Calculated properties

compound & space group & functional & remark & result \\
\hline
LaAgO₂ & R-3m & PET-OMAD-S (machine-learned potential) & without LO-TO splitting & top zone-centre optical mode 557 cm^-1 \\
CuAlO2 & P3m1 & PW91 & - & theoretical band-gap energy 0.00 eV \\